First-principles data

With r2SCAN+rVV10, we obtain for the (010) surface of MgLu2TiO6 (space group P21/c) (8.3 Å film) a theoretical smallest direct gap of 3.466 eV.
With Stillinger-Weber (force field), we obtain for triclinic Hg2ZnCd3S2Se4 (space group P1, no. 1) a transverse speed of sound in a polycrystal of 2.139 km/s and an elastic Debye temperature of 239.8 K.